Computed values

Pb2Sn3C5 (space group No. 5)
functional: MACE-MPA-0 (machine-learned potential)
formation energy: 1.0 eV per atom